Computed values

| Crystal | Symmetry | Case | Functional | Remark | Result | measured |
|---|---|---|---|---|---|---|
| intermetallic LaAgZnAl2 | Imm2, #44 | - | DFT (PBEsol) | - | calculated band gap 0.00 eV | - |
| SnPtS2Se2 | Cm | - | rev-vdW-DF2 | - | incompressibility 37 GPa | - |
| O1 S1 Sn1 | P21212, #18 | lattice fixed to that of PbSO | r2SCAN+rVV10 | - | lowest zone-centre optic mode frequency (negative when imaginary) 50.44 cm^-1 | - |
| chromium chloride CrCl3 | R-3c, #167 | - | rSCAN | - | largest local magnetic moment (spin contribution) 2.772 μ_B | CrCl3 (hexagonal): ordered moment 2.7 μB (for Cr, neutron diffraction) |
| ZrNiAl-type LaPdSn | - | - | r2SCAN meta-GGA | - | a-axis lattice constant 7.700 angstrom; lattice parameter c 4.214 angstrom; crystal density 8.380 g/cm^3; average nearest-neighbour interatomic distance 2.962 angstrom; minimum first-shell distance around La 3.132 angstrom; longest La–neighbour distance in the first coordination sphere 3.491 angstrom | - |
| silver copper titanium selenide Ag2Cu2TiSe4 | I-42m, #121 | - | r2SCAN meta-GGA | - | ΔE_f -0.57 eV per atom | - |
| intermetallic HfScCu | P4/nmm, #129 | lattice fixed to that of HfTiCu | revTPSS | - | total magnetic moment per atom 0.21 Bohr magnetons per atom | - |
| Br6 H1 Os1 | C2/m, #12 | at 4 GPa | r2SCAN+D3(BJ) | - | highest Γ-point phonon frequency of the simulation cell 1051 cm^-1; largest local magnetic moment (spin contribution) 1.534 μ_B | - |
| francium rubidium tantalum oxide FrRb2TaO4 | I-42m, #121 | ε_biax = +2% in the (001) plane | DFT (PBEsol) | - | ⟨ε_∞⟩ 2.889; orientationally averaged refractive index in the long-wavelength limit 1.700; extraordinary minus ordinary refractive index 0.007 | - |
| niobium titanium carbide NbTi5C6 | P-3m1, #164 | +3% [0001] uniaxial strain | PET-MAD-S 1.6 (machine-learned potential) | - | atomic volume 10.6 Å3/atom | - |
| Br2 Hg1 I2 Ti2 | C2/m, #12 | - | DFT-LDA | - | atomic volume 26.9 Å3/atom | - |
| intermetallic PdAg | C2/m, #12 | - | HSE06 hybrid DFT | - | density of states within about 0.2 eV of the Fermi energy 0.238 states/eV per atom; mean Fermi speed 9.038 10⁵ m/s | - |
| calcium scandium sulfide Ca2ScS3 | P-3m1, #164 | - | PET-OMat-S (machine-learned potential) | - | ΔE_f -2.03 eV per atom | - |
| calcium zinc germanide CaZnGe | P63/mmc, #194 | - | r2SCAN meta-GGA | without LO-TO splitting | ω_max(Γ) 239 cm^-1 | - |
| intermetallic ZrAgGa2 | P4/mmm, #123 | - | DFT (PBEsol) | - | ⟨ρλ⟩ (orientational average) 14.39 10⁻¹⁶ Ω m²; resistivity–mean free path product in the basal plane 18.15 10⁻¹⁶ Ω m²; c-axis resistivity–mean free path product 10.18 10⁻¹⁶ Ω m²; ν (Hill average) 0.290; longitudinal acoustic velocity (polycrystalline average) 4.862 km/s; transverse acoustic velocity v_T in polycrystalline form 2.645 km/s | - |
| Cs2SrCdBi2 | P-4m2 | - | HSE06 hybrid DFT | - | calculated smallest valence-to-conduction band gap at the same k-point 0.733 eV; directional harmonic mean hole mass ⟨1/m_h*⟩⁻¹ 0.532 mₑ; G_H 8.55 GPa; aggregate Young's modulus Y (VRH) 21.69 GPa; elastic stiffness coefficient c11 32.09 GPa; elastic stiffness coefficient c12 9.87 GPa | - |
| ordered Ge0.125Si0.875 | Pmm2, #25 | +1% [001] uniaxial strain | Tersoff (force field) | - | strain energy 0.595 meV/atom; uniaxial normal stress (compression negative) 0.946 GPa | - |
| Ba2InO3Cl | P4/nmm | - | DFT (PBEsol) | without LO-TO splitting | ω_max(Γ) 567 cm^-1 | - |
| rubidium potassium thallium iodide Rb2KTlI4 | P2/m, #10 | +1.2% [100] uniaxial strain | HSE06 hybrid DFT | - | calculated band gap 4.28 eV | - |
| rubidium gold fluoride RbAuF6 | R-3m, #166 | - | optPBE-vdW | doubtful | m_e* 3.14 mₑ | - |
| intermetallic MgRhCuZn | Pmmm, #47 | - | MACE-MPA-0 (machine-learned potential) | - | incompressibility 116 GPa | - |
| intermetallic PdCu7 | Fm-3m, #225 | - | EAM (force field) | without LO-TO splitting | ω_max(Γ) 271 cm^-1 | - |
| intermetallic Nb2Ni | I4/mcm, #140 | ε_biax = +0.8% in the (100) plane | r2SCAN meta-GGA | - | lowest zone-centre optic mode frequency (negative when imaginary) 86.97 cm^-1 | - |
| niobium lead carbide Nb2PbC | P63/mmc, #194 | lattice fixed to that of Nb2GaC | r2SCAN meta-GGA | - | average nearest-neighbour interatomic distance 2.325 angstrom; mean Pb-site bond distance (CN = 12) 3.016 angstrom | - |